First-principles data

Crystal & Space group & Theory & Result \\
\hline
As2 Mg3 Pd2 & #57 & r2SCAN meta-GGA & average Bader charge of Mg 1.62 e; average Bader charge of Pd -0.98 e; average Bader charge of As -1.45 e \\
Br6 Cs4 Sn1 & #167 & r2SCAN+rVV10 & average Bader charge of Cs 0.84 e; average Bader charge of Sn 1.15 e; average Bader charge of Br -0.75 e \\
Ti3Ga2Al & C2/c & r2SCAN meta-GGA & average Bader charge of Ti 0.95 e; average Bader charge of Ga -1.14 e; average Bader charge of Al -0.58 e \\
Ag1 Al4 Pt1 Y2 & #38 & r2SCAN meta-GGA & average Bader charge of Y 1.61 e; average Bader charge of Pt -3.79 e; average Bader charge of Ag -2.43 e; average Bader charge of Al 0.75 e \\
buetschliite-type K$_2$Mn(SeO$_3$)$_2$ & - & r2SCAN+U & average Bader charge of K 0.87 e; average Bader charge of Mn 1.57 e; average Bader charge of Se 1.97 e; average Bader charge of O -1.21 e \\
Al9 Pd2 Sc3 & #71 & r2SCAN meta-GGA & average Bader charge of Sc 1.46 e; average Bader charge of Pd -2.57 e; average Bader charge of Al 0.08 e \\
CsBiCuBr6 & P1 & r2SCAN+U+rVV10 & average Bader charge of Cs 0.87 e; average Bader charge of Bi 1.52 e; average Bader charge of Cu 0.79 e; average Bader charge of Br -0.53 e \\
C$_8$H$_{24}$Br$_3$N$_4$O$_4$Pd & #5 & r2SCAN+rVV10 & average Bader charge of N -1.07 e; average Bader charge of H 0.27 e; average Bader charge of Pd 0.93 e; average Bader charge of C 0.41 e; average Bader charge of O -1.16 e; average Bader charge of Br -0.62 e \\